Simulation summary

La2O2Te in I4/mmm / G0W0 from r2SCAN / calculated Eg,dir − Eg (G0W0, no excitonic effects) 0.60 eV